Calculated properties

Task: estimate the ωB97M-V//r²SCAN+rVV10 result for the reaction O-H* + Hf(NMe2)4 → O-Hf(NMe2)3* + HNMe2 (Hf(NMe2)4 = tetrakis(dimethylamido)hafnium) at a full inhibitor layer of pyrrole (bound by pyrrole + OH* → C4H4N* + H2O; 3.3 per nm²), less one molecule per cell, on a-HfO<sub>2</sub> with an OH site density of 6.7 sites/nm² (1.19 nm² cell) (remark: not checked against measurements; one patch of a glass that a learned potential made; the top may be a constrained point on the way into the layer).
Answer: transition-state level, with the zero of energy at the separated reactants -1.10 eV, energy barrier with respect to the adsorbed state 0.27 eV and increase in TS energy caused by the inhibitor, relative to the uninhibited surface, each at its best site 1.03 eV

Task: estimate the r²SCAN+rVV10 result for the reaction [C4H9S]* + TiBr4 → Br* + [C4H9S]TiBr3 at a full inhibitor layer of butanethiol (bound by BuSH → C4H9S* + ½ H2; 5.6 per nm²), less one molecule per cell, on bare TiN(100) slab (1.78 nm² cell) (remark: not checked against measurements; in the adsorbed product the ligand only bridges to the surface; other bonds change too; the reference layer relaxed to a lower form).
Answer: ΔE<sub>r</sub> for forming the adsorbed products from the non-interacting reactants -0.46 eV

Task: estimate the transition-state theory on optB88-vdW//r²SCAN+rVV10 result for the reaction [C5H7O2]* + Ru(tmm)(CO)3 → [C5H7O2]Ru(tmm)(CO)2* + CO (Ru(tmm)(CO)3 = tricarbonyl(trimethylenemethane)ruthenium) at a full inhibitor layer of acetylacetone (enol) (bound by Hacac → C5H7O2* + ½ H2; 3.3 per nm²), less one molecule per cell, on pristine Mo(110) (1.54 nm² cell, gas at 10 Pa) (remark: not checked against measurements; from a constrained structure, not a true saddle; the constraint may raise the top; with estimated vibrations).
Answer: log10 of the surface reaction rate constant relative to the adsorbed state, k in s⁻¹, T = 250 °C -1.2

Task: estimate the r²SCAN+rVV10 result for 3-hexyne adsorbed on bare cubic TaN(100), distorted (1.54 nm² cell) (remark: a structure isn't fully relaxed; the ideal slab's distortion is peculiar to this cell).
Answer: closest C···Ta contact, C of the molecule to Ta of the surface 2.06 angstrom, adsorption-induced strain of the molecule's most stretched C–C bond 10 % and net QTAIM (Bader) charge of the adsorbed species -0.75 e

Task: estimate the HSE06-D3(BJ)//r²SCAN+rVV10 result for the reaction RuCp2 → Ru(C5H5)* + C5H5* (opening one of the surface's Si-O bonds; RuCp2 = bis(cyclopentadienyl)ruthenium) on a-SiO<sub>2</sub> with a Si-CH<sub>3</sub> coverage of 4.1 nm⁻² (1.45 nm² cell) (remark: not checked against measurements; may include the release of crowding strain; one patch of a glass that a learned potential made; the slab may have a lower form).
Answer: ΔE<sub>r</sub> for forming the adsorbed products from the non-interacting reactants 3.73 eV

Task: estimate the transition-state theory on r²SCAN+rVV10 result for dicarbonyl(cyclopentadienyl)cobalt adsorbed on a full inhibitor layer of acetylacetone (enol) (bound by Hacac → C5H7O2* + ½ H2; 2.7 per nm²), less one molecule per cell, on pristine Cu(111) (1.48 nm² cell) (remark: not checked against measurements; the inhibitors move aside, over an unknown barrier; with estimated vibrations).
Answer: Arrhenius activation energy for molecular desorption (250 °C) 1.23 eV, log10 of the frequency factor for molecular desorption in s⁻¹ at 250 °C 17.7, log10 k<sub>des</sub> (k<sub>des</sub> in s⁻¹) for desorption of the intact molecule at 150 °C 3.0, log10 k<sub>des</sub> (k<sub>des</sub> in s⁻¹) for desorption of the intact molecule at 250 °C 5.8 and log10 k<sub>des</sub> (k<sub>des</sub> in s⁻¹) for desorption of the intact molecule at 350 °C 7.7

Task: estimate the rev-vdW-DF2//r²SCAN+rVV10 result for HfCl4 adsorbed on a full inhibitor layer of acetone (bound by acetone → C3H5O* + ½ H2; 4.7 per nm²) on pristine W(110) (1.48 nm² cell) (remark: not checked against measurements; the adsorbed precursor has a lower state, perhaps behind a barrier).
Answer: molecular adsorption energy (negative if bound) -0.39 eV

Q: What does transition-state theory on HSE06-D3(BJ)//r²SCAN+rVV10 give for H2 adsorbed on β-Si3N4(0001) with 6.0 OH and 6.0 NH per nm², carrying the product of Ru(chd)(CO)3 → Ru(chd)(CO)2* + CO (1.50 nm² cell) (remark: not checked against measurements; the reference surface relaxed to a lower form; the slab has a lower form)?
A: The log10 k<sub>des</sub> (k<sub>des</sub> in s⁻¹) for desorption of the intact molecule at 150 °C is 12.9, the log10 k<sub>des</sub> (k<sub>des</sub> in s⁻¹) for desorption of the intact molecule at 250 °C is 13.0, the log10 k<sub>des</sub> (k<sub>des</sub> in s⁻¹) for desorption of the intact molecule at 350 °C is 12.9 and the log10 k<sub>des</sub> (k<sub>des</sub> in s⁻¹) for desorption of the intact molecule at 450 °C is 12.9.

Task: estimate the transition-state theory on r²SCAN+rVV10 result for the reaction [C4H6O2]H* + RuO4 → [C4H6O2]ORuO2(OH)* at a full inhibitor layer of butanoic acid (bound by nPrCOOH → C4H7O2* + ½ H2; 6.3 per nm²) on pristine Ru(0001) (1.57 nm² cell, gas at 10 Pa) (remark: not checked against measurements; an unconfirmed saddle; the adsorbed precursor is ionized, so this holds only at about one per cell; with estimated vibrations).
Answer: Arrhenius activation energy for reaction from the adsorbed state (250 °C) 1.35 eV, log10(ν / s⁻¹) of the reaction out of the adsorbed state at 250 °C 10.9 and log10 of the surface reaction rate constant relative to the adsorbed state, k in s⁻¹, T = 250 °C -2.2

Q: What does r²SCAN+rVV10 give for the reaction C4H11O3Si* + H2 → Si(nBu)(OH)3 + H* at a full inhibitor layer of butyltrihydroxysilane (bound by Si(nBu)(OH)3 + OH* → SiC4H11O3* + H2O; 3.6 per nm²) on a-Al<sub>2</sub>O<sub>3</sub> with an OH site density of 7.2 sites/nm² (1.11 nm² cell) (remark: this method missed its lab check on layers' densities and losses; one patch of a glass that a learned potential made; the slab has a lower form)?
A: The energy barrier with respect to the adsorbed state is 2.19 eV, the transition-state level, with the zero of energy at the separated reactants is 2.18 eV, the ΔE<sub>r</sub> for forming the adsorbed products from the non-interacting reactants is 1.70 eV, the reaction energy from the separated reactants to the separated products is 2.95 eV and the gaseous product desorption energy is 1.25 eV.

Task: estimate the transition-state theory on optB88-vdW//r²SCAN+rVV10 result for the reaction Ru(PhEt)* + H2 → RuH(PhEt·H)* on amorphous MoO3 with 4.1 OH per nm² (a model of molybdenum's native oxide), carrying the product of Ru(PhEt)(Et-chd) → Ru(PhEt)* + Et-chd (1.46 nm² cell, gas at 10 Pa) (remark: not checked against measurements; a lower path may exist; a structure isn't fully relaxed; an approximate top, which may be no true saddle; includes a rearrangement of the surface; its electronic state is in doubt; one patch of a glass that a learned potential made; the precursor's own reaction is doubtful; with estimated vibrations).
Answer: log10 of the surface reaction rate constant relative to the adsorbed state, k in s⁻¹, T = 250 °C 4.5

Q: What does ωB97M-V//r²SCAN+rVV10 give for H2 adsorbed on Si(100)-(2×1), with one H on each dimer atom, carrying the product of Ru(PhEt)(Et-chd) → Ru(PhEt)* + Et-chd (1.18 nm² cell) (remark: not checked against measurements; the precursor's own reaction is doubtful)?
A: The molecular adsorption energy (negative if bound) is -0.12 eV.